| Crystal | Symmetry | System | Functional | Remark | Isotropic hf interaction constant a of ⁶⁹Ga [MHz] | Axial hyperfine coupling constant b of ⁶⁹Ga (with A∥ = a + 2b) [MHz] |
|---|---|---|---|---|---|---|
| wurtzite GaN | P63mc | Mg on Ga's site next to Mg on Ga's site, charge -1, spin 1/2, about Cs symmetry, nucleus: Ga with 4 N at 1.92 to 1.97 Å, 4.53 Å from the atom with the most spin, mean of 2 alike | DD-PBE0 on HSE06 geometries | the isotropic part lacks core polarization | -13.9 | 1.38 |